DFT results

## TaN(100) (cubic, clean, distorted), F atom (bonded to Ta of the surface) of reacted CF (split into C (on N and Ta) and F (on Ta)), adsorbed at an areal density of 0.65/nm²
r2SCAN on r2SCAN+rVV10 geometries results
remark: the thin slab distorts; the surface is metastable, as it has a lower form; other products may be lower
ground-state q_Bader(F): -0.70 e
final-state partial charge on F from Bader analysis, including the charge of the core hole: 0.00 e
ΔN_Bader of the adsorbate (core-hole state minus ground state, overestimates charge transfer): 0.32

## Mo1 N1 in Pnma, orthorhombic, F at a vacancy trap on the N sublattice, F coordinated by 6 Mo and 2 N
DFT-r2SCAN results
q_Bader(F): -0.82 e
F Bader volume: 8.8 Å³

## bare monoclinic HfO2(001), F atom (bonded to C, and to Hf of the surface; one of 2 alike) of intact adsorbed CHF3, coverage 0.95 per nm²
r2SCAN on r2SCAN+rVV10 geometries results
remark: the surface is metastable, as it has a lower form; a bond of the surface opens
ground-state q_Bader(F): -0.67 e
final-state partial charge on F from Bader analysis, including the charge of the core hole: 0.04 e
ΔN_Bader of the adsorbate (core-hole state minus ground state, overestimates charge transfer): 0.10
range (max − min) of F 1s shifts over like atoms in the initial-state approximation: 0.18 eV

## O2 Ru1 in P42/mnm, tetragonal, F at a vacancy trap on the Ru sublattice, F coordinated by 2 Ru and 2 O, host O displaced from the lattice sites
DFT-r2SCAN results
remark: run without spin, though r2SCAN would give the crystal moments
q_Bader(F): -0.63 e
F Bader volume: 11.7 Å³

## zinc-blende CdTe in F-43m, F on Te's site, charge -1, atom: F with 2 Cd at 2.21 to 2.22 Å, part of the defect
DFT-r2SCAN results
F Bader charge q (ground state): -0.81 e

## fluorinated bixbyite-type Y2O3(111) with 3.1 F atoms/nm² in bridge sites, F atom (in C5HF6O2; bonded to C; 1.6 Å above the adsorbate-free surface's top heavy atom; one of 2 alike) of reacted hexafluoroacetylacetone (enol) (split into C5HF6O2 (on Y) and H (on O)), adsorbed at an areal density of 0.52/nm²
r2SCAN on r2SCAN+rVV10 geometries results
remark: other products may be lower
ground-state q_Bader(F): -0.67 e
final-state partial charge on F from Bader analysis, including the charge of the core hole: 0.06 e
ΔN_Bader of the adsorbate (core-hole state minus ground state, overestimates charge transfer): 0.09
range (max − min) of F 1s shifts over like atoms in the initial-state approximation: 0.06 eV

## α-cristobalite SiO2(101) surface with 4.9 single silanol groups per nm², F atom (in a molecule with no bond to the surface; bonded to I; F-I 1.83 Å) of intact adsorbed IF5, adsorbed at an areal density of 0.61/nm²
r2SCAN on r2SCAN+rVV10 geometries results
remark: less sure, as electrons probably drifted into a level that the hole pulls down
final-state partial charge on F from Bader analysis, including the charge of the core hole: 0.07 e
ΔN_Bader of the adsorbate (core-hole state minus ground state, overestimates charge transfer): 0.14

## bare hexagonal La2O3(0001), F atom (bonded to Mo; one of 3 alike) of intact adsorbed MoF6, coverage 0.83 per nm²
r2SCAN on r2SCAN+rVV10 geometries results
remark: partly dissociated, with a bond stretched by over 18%; at best metastable, as a reacted form is lower; a bond of the surface opens; a little less sure, as it converged slowly
final-state partial charge on F from Bader analysis, including the charge of the core hole: 0.06 e
ΔN_Bader of the adsorbate (core-hole state minus ground state, overestimates charge transfer): 0.33

## clean Cu(100), F atom (in FN; bonded to N) of reacted NF3 (split into FN (on Cu) and 2 × F (on Cu)), adsorbed at an areal density of 0.99/nm²
r2SCAN on r2SCAN+rVV10 geometries results
remark: other products may be lower
ground-state q_Bader(F): -0.36 e
final-state partial charge on F from Bader analysis, including the charge of the core hole: 0.10 e
ΔN_Bader of the adsorbate (core-hole state minus ground state, overestimates charge transfer): 0.74

## an extra F atom in amorphous Ru37Ta37N26, in one cell, at the highest saddle of the easiest endless path, with nearby atoms Ta 2.07, Ta 2.13, Ru 2.14, Ru 2.24 Å away
DFT-r2SCAN results
remark: a learned potential made the glass
Bader atomic charge q(F): -0.81 e
est. partial vol. of F: 14.8 Å³
maximum host-atom displacement (Ta atom): 0.53 Å

## B2 Zr1 in P6/mmm, hexagonal, F interstitial migration, (001) in-plane diffusion, highest-lying saddle configuration, fluorine neighboured by 2 B
DFT-r2SCAN results
q_Bader(F): -0.98 e
F Bader volume: 7.5 Å³

## bare GaAs(110) surface, F atom (bonded to Mo; one of 6 alike) of intact adsorbed MoF6, adsorbed at an areal density of 0.74/nm²
r2SCAN on r2SCAN+rVV10 geometries results
ground-state q_Bader(F): -0.70 e
range (max − min) of F 1s shifts over like atoms in the initial-state approximation: 0.46 eV

## bare AlN(10-10) surface, F atom (in F4Mo; bonded to Mo) of reacted MoF6 (split into F4Mo (on Al and N) and 2 × F (on Al)), adsorbed at an areal density of 1.08/nm²
r2SCAN on r2SCAN+rVV10 geometries results
remark: other products may be lower
ground-state q_Bader(F): -0.52 e

## NbN in P-6m2, F trapped at a vacancy of N, F next to 6 Nb and 8 N
DFT-r2SCAN results
q_Bader(F): -0.82 e
F Bader volume: 8.6 Å³

## a-Al2O3 with F coverage of 7.2 nm⁻², F atom (in CF; bonded to C) of reacted CF2 (split into CF (on Al and O) and F (on Al)), adsorbed at an areal density of 0.90/nm²
r2SCAN on r2SCAN+rVV10 geometries results
remark: one small patch, and a learned potential made the glass; the surface is metastable, as it has a lower form; other products may be lower
ground-state q_Bader(F): -0.65 e
final-state partial charge on F from Bader analysis, including the charge of the core hole: 0.06 e
ΔN_Bader of the adsorbate (core-hole state minus ground state, overestimates charge transfer): 0.33

## excess fluorine atom in a-Ta4N, in one cell, at the highest saddle of the easiest endless path, with nearby atoms Ta 2.11, Ta 2.15, Ta 2.25, Ta 2.34 Å away
DFT-r2SCAN results
remark: a learned potential made the glass
Bader atomic charge q(F): -0.86 e
est. partial vol. of F: 8.3 Å³
maximum host-atom displacement (Ta atom): 0.46 Å

## clean wurtzite ZnO(10-10), F atom (bonded to 3 Zn of the surface) of the adsorbed product of the step WF5* → WF4* + F* (earlier: WF6 dissociates at its bond to F), adsorbed at an areal density of 0.75/nm²
r2SCAN on r2SCAN+rVV10 geometries results
remark: the product may have lower forms
ground-state q_Bader(F): -0.77 e
final-state partial charge on F from Bader analysis, including the charge of the core hole: -0.05 e
ΔN_Bader of the adsorbate (core-hole state minus ground state, overestimates charge transfer): 0.20

## GaN(0001) with 75% OH and 25% H2O on the top-layer Ga sites, F atom (in C5HF6O2, which has no bond to the surface; bonded to C; one of 6 alike) of reacted hexafluoroacetylacetone (enol) (split into C5HF6O2 (with no bond to the surface) and H (on O)), adsorbed at an areal density of 0.95/nm²
r2SCAN on r2SCAN+rVV10 geometries results
remark: the slab has an unscreened polarization field; the surface is metastable, as it has a lower form; other products may be lower
ground-state q_Bader(F): -0.66 e
final-state partial charge on F from Bader analysis, including the charge of the core hole: 0.07 e
ΔN_Bader of the adsorbate (core-hole state minus ground state, overestimates charge transfer): 0.06
range (max − min) of F 1s shifts over like atoms in the initial-state approximation: 0.13 eV

## bare (-111) surface of monoclinic ZrO2, F atom (bonded to C; one of 3 alike) of intact adsorbed CF4, adsorbed at an areal density of 0.75/nm²
r2SCAN on r2SCAN+rVV10 geometries results
ground-state q_Bader(F): -0.65 e
final-state partial charge on F from Bader analysis, including the charge of the core hole: 0.10 e
ΔN_Bader of the adsorbate (core-hole state minus ground state, overestimates charge transfer): 0.06
range (max − min) of F 1s shifts over like atoms in the initial-state approximation: 0.18 eV

## 2H-MoS2 in P63/mmc, F on S's site next to Ta on Mo's site, 2H polytype, at the measured lattice, charge 0, atom: F with 1 Ta at 2.19 Å, 2 Mo at 2.22 to 2.23 Å and 1 S at 2.81 Å, part of the defect
DFT-r2SCAN results
F Bader charge q (ground state): -0.73 e

## orthorhombic Hf0.5Zr0.5O2 capacitor with TiN(111) electrodes and an excess of 5.6 oxygen atoms per nm², added F atom (bonded to 3 Hf at 2.14 to 2.65 Å and 1 Ti at 2.56 Å; 2.4 Å into the orthorhombic Hf0.5Zr0.5O2 from the electrode's outer plane that the polarization points towards) at interstitial F (2.4 Å into the orthorhombic Hf0.5Zr0.5O2 from the electrode's outer plane that the polarization points towards) in a stack
DFT-r2SCAN results
remark: one small model of the interface; the oxide has a head-to-head domain wall
q_Bader(F) in the ground state: -0.80 e
electron gain on the core-hole atom in bands within about 1 eV of the Fermi level: 0.00